single Cu atom adsorbed on Re(0001); r2SCAN+rVV10; distance to the nearest Re atom (at its lowest site): 2.53 Å; height above the clean surface's outermost atom (at its lowest site): 1.97 Å; Bader charge (at its lowest site): -0.03 e; magnitude of its Hirshfeld spin moment (at its lowest site): 0.00 μB; energy in the hcp hollow less that in the fcc hollow: -0.122 eV